Computed values

According to HSE06-D3(BJ)//r2SCAN+rVV10, the etch step (*NH)(*O)2SiF + HF(g) + H2O(g) → (*O)2SiF2···*NH2 + H2O(g) (HF adding across the Si-N back bond, with H2O as the proton's relay; NH in place of one of the site's O neighbours) on α-cristobalite SiO2(101) with 4.9 single silanols per nm² (1.63 nm² cell) (remark: not checked against measurements) has a co-adsorption energy of both molecules before reaction (negative if bound) of -1.14 eV, a reaction energy from the separated reactants to the separated products of -0.44 eV, a reaction energy with products still adsorbed, relative to the separated reactants of -0.90 eV and a desorption energy of the volatile product of 0.46 eV.